Simulation summary

Q: What does r2SCAN, of the electrons alone, at long wavelengths give for K2SiSb2 in Ibam?
A: The birefringence is 0.809 and the refractive index is 2.656.